Simulation summary

| formula | space group | system | functional | result |
|---|---|---|---|---|
| 3C-SiC | F-43m | vacancy of C next to a vacancy of Si, 3C polytype, charge 0, spin 1, about C3v symmetry, nucleus: Si with 4 C at 1.88 to 1.89 Å, 4.72 Å from the atom with the most spin, mean of 3 alike | r2SCAN on HSE06 geometries | atomic spin population (Voronoi partitioning) -0.001 electrons |
| diamond cubic Si | Fd-3m | Al on Si's site next to Au on Si's site, charge -1, spin 1/2, about Cs symmetry, nucleus: Si with 3 Si at 2.32 to 2.37 Å and 1 Au at 2.40 Å, with the most spin, mean of 2 alike | hybrid DFT (HSE06) | atomic spin population (Voronoi partitioning) 0.186 electrons; s contribution to the site's PAW-sphere spin magnetisation 0.011 electrons; p-projected spin magnetization within the atom's PAW sphere 0.070 electrons; atomic d spin population ρ_d (PAW sphere) 0.001 electrons |